Calculated properties

Crystal, Symmetry, Method, Volume per atom [Å3/atom]
Ni8Pd9W7, "Pmmm, orthorhombic", DFT (r2SCAN), 13.5
Al2AsGa3O10, "R-3, rhombohedral", r2SCAN+rVV10, 10.0